Ru (0001), bare, reaction Ru(EtCp)2 → C14H17Ru* + H* (by C-H scission; Ru(EtCp)2 = bis(ethylcyclopentadienyl)ruthenium) at a full inhibitor layer of (tert-butyl)(dimethylamino)dimethylsilane (bound by SiMe2(tBu)(NMe2) → SiC8H20N* + ½ H2; 1.9 per nm²), in-plane cell area 1.57 nm², pressure of the gas 10 Pa / transition-state theory on optB88-vdW//r2SCAN+rVV10 (remark: not checked against measurements; an unconfirmed saddle; the inhibitors move aside, over an unknown barrier; with estimated vibrations) / Ea(from adsorbed state, 250 °C) in the Arrhenius rate law 1.86 eV / log10 of the rate constant from the adsorbed state in s⁻¹ at 250 °C -5.1 / log10(k_rev/s⁻¹) at 250 °C 6.9 / log10 of the probability of reaction per gas-surface collision at 250 °C -14.3
bare TiN(100) surface, reaction Ru(chd)(CO)3 → Ru(chd)(CO)2* + CO* (Ru(chd)(CO)3 = tricarbonyl(1,3-cyclohexadiene)ruthenium) at a full inhibitor layer of trimethoxy(propyl)silane (bound by Si(nPr)(OMe)3 → SiC5H13O2* + CH3O*; 1.7 per nm²), less one molecule per cell,, in-plane cell area 1.78 nm², pressure of the gas 10 Pa / transition-state theory on optB88-vdW//r2SCAN+rVV10 (remark: not checked against measurements; with estimated vibrations) / Ea(from adsorbed state, 250 °C) in the Arrhenius rate law 0.69 eV / log10 of the rate constant from the adsorbed state in s⁻¹ at 250 °C 6.5 / log10(k_rev/s⁻¹) at 250 °C 8.6 / base-10 logarithm of the per-site forward rate in s⁻¹ at 250 °C, assuming no reverse reaction 1.0
amorphous HfO2 with 6.7 OH per 100 Å² of surface, reaction OH* + BuSH → SBu* + H2O (BuSH = butanethiol), in-plane cell area 1.19 nm², pressure of the gas 10 Pa / transition-state theory on rev-vdW-DF2//r2SCAN+rVV10 (remark: this method missed its lab check on sticking probabilities; one patch of a glass that a learned potential made) / Ea(from adsorbed state, 250 °C) in the Arrhenius rate law 0.51 eV / log10 of the rate constant from the adsorbed state in s⁻¹ at 250 °C 7.7 / log10(k_rev/s⁻¹) at 250 °C 9.5 / log10 of the probability of reaction per gas-surface collision at 250 °C -2.5
W (110), bare, reaction MoCp2H2 → MoH(C5H5)2* + H* (MoCp2H2 = bis(cyclopentadienyl)dihydridomolybdenum) at a full inhibitor layer of aniline (bound by aniline → C6H6N* + ½ H2; 2.7 per nm²), in-plane cell area 1.48 nm², pressure of the gas 10 Pa / transition-state theory on rev-vdW-DF2//r2SCAN+rVV10 (remark: not checked against measurements; a higher saddle may lie on the way; from a constrained structure, not a true saddle; other bonds change too; the inhibitors move aside, over an unknown barrier; the top may be a constrained point on the way into the layer; with estimated vibrations) / Ea(from adsorbed state, 250 °C) in the Arrhenius rate law 1.11 eV / log10 of the rate constant from the adsorbed state in s⁻¹ at 250 °C 1.4 / log10 of the probability of reaction per gas-surface collision at 250 °C -9.3
half-monolayer Cl adsorbed in the fourfold hollows of Cu(100) (c(2×2) overlayer), reaction Ru(tmm)(CO)3 → Ru(tmm)(CO)2* + CO* (and then CO leaves to the gas; Ru(tmm)(CO)3 = tricarbonyl(trimethylenemethane)ruthenium), in-plane cell area 1.01 nm², pressure of the gas 10 Pa / transition-state theory on rev-vdW-DF2//r2SCAN+rVV10 (remark: this method missed its lab check on sticking probabilities; a higher saddle may lie on the way) / Ea(from adsorbed state, 250 °C) in the Arrhenius rate law 1.99 eV / log10 of the rate constant from the adsorbed state in s⁻¹ at 250 °C -6.1 / log10(k_rev/s⁻¹) at 250 °C 6.2 / log10 of the probability of reaction per gas-surface collision at 250 °C -20.3
amorphous Al2O3 with 7.2 OH per 100 Å² of surface, reaction C6H15OSi* + H2 → C6H16OSi + H* at a full inhibitor layer of butyl(dimethylamino)dimethylsilane (bound by SiMe2(nBu)(NMe2) + H* → SiC6H15* + C2H7N; 2.7 per nm²), in-plane cell area 1.11 nm², pressure of the gas 10 Pa / transition-state theory on HSE06-D3(BJ)//r2SCAN+rVV10 (remark: r2SCAN+rVV10 missed its lab check on layers' densities and losses; one patch of a glass that a learned potential made; the slab has a lower form) / Ea(from adsorbed state, 250 °C) in the Arrhenius rate law 1.81 eV / log10 of the rate constant from the adsorbed state in s⁻¹ at 250 °C -5.9 / log10(k_rev/s⁻¹) at 250 °C 12.6 / log10 of the probability of reaction per gas-surface collision at 250 °C -20.3
amorphous MoO3, OH coverage 4.1 nm⁻² (native MoOx model), reaction Mo(PhEt)2 → Mo(PhEt)* + PhEt (Mo(PhEt)2 = bis(ethylbenzene)molybdenum), in-plane cell area 1.46 nm², pressure of the gas 10 Pa / transition-state theory on r2SCAN+rVV10 (remark: this method missed its lab check on sticking probabilities; a lower path may exist; an upper limit; from a constrained structure, not a true saddle; one patch of a glass that a learned potential made; with estimated vibrations) / Ea(from adsorbed state, 250 °C) in the Arrhenius rate law 1.10 eV / lg(A/s⁻¹) for the forward reaction of the adsorbed reactant, T = 250 °C 12.6 / log10 of the rate constant from the adsorbed state in s⁻¹ at 250 °C 2.0 / log10 of the probability of reaction per gas-surface collision at 250 °C 0.0
Cl-covered α-cristobalite SiO2(101) (Cl coverage 4.9 nm⁻²), reaction MoCl5 → MoCl4(Cl)* + Cl* (in which the surface's Si-Cl bond parts, with what it took from the surface in brackets), in-plane cell area 1.63 nm², pressure of the gas 10 Pa / transition-state theory on rev-vdW-DF2//r2SCAN+rVV10 (remark: this method missed its lab check on sticking probabilities) / Ea(from adsorbed state, 250 °C) in the Arrhenius rate law 1.32 eV / log10 of the rate constant from the adsorbed state in s⁻¹ at 250 °C -1.0 / log10(k_rev/s⁻¹) at 250 °C -1.6 / base-10 logarithm of the per-site forward rate in s⁻¹ at 250 °C, assuming no reverse reaction -11.8